Calculated properties

Within r²SCAN+rVV10, perovskite SrTiO3 with 4 Ca for Sr and 4 Hf for Ti in 8 formula units (one quasi-random cell, stress-free, space group P1) (remark: not checked against measurements) is found to have a mean bond length of Hf of 2.064 Å, a shortest bond of Hf of 2.028 Å, an effective coordination number of Hf of 6, a largest displacement of Hf from its ideal site of 0.04 Å and a largest displacement of O from its ideal site of 0.64 Å.
Within r²SCAN+rVV10, tetragonal (P42/nmc) HfO₂:In with In at a cation-site fraction of 6.25% and compensating V_O at an O-site fraction of 1.56% (in-plane lattice fixed to the polar phase's (111) plane at +2% biaxial strain, most stable orientation of this phase, one Hf₃₀In₂O₆₃ special quasirandom structure) (remark: the tetragonal cell is distorted, and is tetragonal only on average) is found to have a mean bond length of Hf of 2.132 Å.